| compound | symmetry | case | method | remark | result |
|---|---|---|---|---|---|
| Mo5 Nb2 Ta1 | I4/mmm | point defect $\mathrm{Zr_{Nb}}$, 1 in 8 | DFT (r2SCAN) | - | substitutional energy 0.52 eV |
| Ag1 Cu2 Mg3 | P4/mmm | (110) slab, 6.6 Å film | TASK | - | vacuum work function 3.68 eV |
| Nb6WZn | I4/mmm | Cu substituting for Zn, 1 in 4 | rev-vdW-DF2 | - | average DOS within approximately ±0.4 eV of the Fermi level 0.999 states/eV per atom |
| Fe1 K1 O4 Rb1 Tl1 | I$\bar{4}$ | - | hybrid DFT (HSE06) | not the ground state | cell volume per atom 18.5 Å³/atom |
| A15 Mo3Si | Pm-3n | - | HSEsol | - | average DOS within approximately ±0.4 eV of the Fermi level 0.390 states/eV per atom |
| Ru1 W8 | I4/mmm | (110) slab, 13.3 Å film | SCAN+rVV10 | - | vacuum work function 5.18 eV |
| Ge3 N8 Zr3 | Imm2 | neutral point defect $\mathrm{Li_{i}}$, 28-atom cell, from the pure elements | PET-OMAD-S (machine-learned potential) | - | E$_{form}$ -1.18 eV |
| Cd2 Hg1 Mg2 Te6 Zn1 | Cm | - | DFT (PBEsol) | - | cell volume per atom 32.9 Å³/atom |
| A15 Ta3Au | Pm-3n | Fe substituting for Ta, 1 in 24 | SevenNet-l3i5 (machine-learned potential) | - | substitutional energy 0.71 eV |
| La6 Rh1 Sb2 | P31m | neutral point defect $\mathrm{V_{Sb}}$, 27-atom cell | DFT (r2SCAN) | - | average outward displacement of the defect's nearest neighbors 0.050 Å; max. displacement of host atoms 0.171 Å |
| Ag3BiSe4 | I-42m | Na substituting for Ag (site 1 of 2), 1 in 12 | hybrid DFT (HSE06) | - | substitutional energy -1.49 eV |
| Br2 Ca1 Hg1 | R$\bar{3}$m | (11$\bar{2}$0) slab, 6.2 Å film | HSE12s+SOC | - | calculated minimum direct band gap 3.438 eV |
| Au1 Cu4 Zr1 | F$\bar{4}$3m | neutral point defect $\mathrm{V_{Zr}}$, 24-atom cell | DFT (r2SCAN) | - | average DOS within approximately ±0.4 eV of the Fermi level 0.448 states/eV per atom |
| Br1 Cl3 O2 Os2 | C2 | - | RPA@r²SCAN | - | enthalpy of formation -0.66 eV/atom |
| Sc3AlN2 | P63/mmc | C substituting for N, 1 in 16 | DFT (PBEsol) | - | substitutional energy 2.99 eV |
| In1 Nb1 Ti2 | Cmcm | - | PET-OMat-S (machine-learned potential) | without LO-TO splitting | highest-frequency Γ mode without LO–TO splitting 258 cm^-1 |